Simulation summary

| crystal | space group | theory | shear modulus (Hill average) [GPa] | Young's modulus (Hill average) [GPa] | Poisson's ratio (Hill average) | longitudinal speed of sound in a polycrystal [km/s] | transverse speed of sound in a polycrystal [km/s] | elastic Debye temperature [K] |
|---|---|---|---|---|---|---|---|---|
| AgMgSr2 | Amm2 | MACE-MPA-0 (machine-learned potential) | 9.78 | 25.01 | 0.279 | 2.980 | 1.651 | 166.5 |